Simulation summary

Compound; Symmetry; Method; Remark; Directionally averaged hole effective mass (harmonic mean) [m₀]
BaSrInRh3O8; R3m; r2SCAN meta-GGA; doubtful; 2.686